{"compound": "β-Li3TaO4", "space_group": "C2/c", "system": "(010) surface", "method": "r²SCAN", "ionization energy [eV]": 6.2}